| compound | space group | method | result | observed |
|---|---|---|---|---|
| Pt3 Se2 | R32, #155 | r2SCAN meta-GGA | colour CIELAB (L*) 79; colour CIELAB (a*) 1; colour CIELAB (b*) 4; colour CIELAB (C*) 4 | - |
| Au1 Ca1 In2 Pt1 | P4/nmm, #129 | r2SCAN meta-GGA | mean Bader charge (Ca) 1.47 e; mean Bader charge (Pt) -1.55 e; mean Bader charge (Au) -0.79 e; mean Bader charge (In) 0.44 e | - |
| B2 Ca3 Pd7 | R-3m, #166 | r2SCAN meta-GGA | unscreened plasma energy of free electrons 3.05 eV; least unscreened plasma energy over polarisations 2.46 eV; lowest plasmon 9.31 eV; plasmonic quality −ε1/ε2 at 633 nm 0.22; sunlight absorbed by an opaque piece 40 %; daylight through a 10 nm film 28 % | - |
| B2 P1 V5 | I4/mcm, #140 | r2SCAN meta-GGA | formation energy -0.9 eV/atom | - |
| Cu2 S1 | Pn-3m, #224 | r2SCAN meta-GGA | formation energy -0.1 eV/atom | Cu2 S1 (chalcocite, P21/c): formation enthalpy -79.5 kJ/mol (298.15 K) |
| PuO2(NO3) | Imm2 | r2SCAN+rVV10 | electron effective mass 4.50 m_e | - |
| Br2 Cl4 K2 Te1 | I4/m, #87 | r2SCAN+rVV10 shifted to the HSE06 gap | onset of direct absorption at 1 per μm 3.34 eV; calculated onset above band gap 0.37 eV; onset of direct absorption at 10 per μm 3.38 eV; direct absorption at 589 nm 0.00 per μm; efficiency of an ideal solar cell 0.5 μm thick by direct absorption 1.8 % | - |
| Ba1 Si1 Sr1 | Pnma, #62 | r2SCAN meta-GGA | bulk modulus 29 GPa | - |
| LaRuGa2 | Pnma | r2SCAN meta-GGA | volume 20 Å³/atom | - |
| BaSrNi3 | P3m1 | r2SCAN+rVV10 | shear modulus 14.0 GPa; Young's modulus 37.2 GPa; Poisson ratio 0.33; density 5.15 g/cm³; hydrostatic bulk modulus 32.5 GPa; universal anisotropy index 18 | - |
| Au5 Ge2 Li5 | R-3m, #166 | r2SCAN meta-GGA | unscreened plasma energy of free electrons 4.64 eV; least unscreened plasma energy over polarisations 2.79 eV; lowest plasmon 10.52 eV; plasmonic quality −ε1/ε2 at 633 nm 0.37; sunlight absorbed by an opaque piece 39 %; daylight through a 10 nm film 29 % | - |
| Ca1 Nb2 O21 P6 | C2/m, #12 | r2SCAN meta-GGA | field gradient Vzz (Ca) 2.43 ×10²¹ V/m²; field gradient's asymmetry (Ca) 0.34; quadrupole coupling size (Ca) 2.40 MHz; highest NQR line (Ca) 0.508 MHz | - |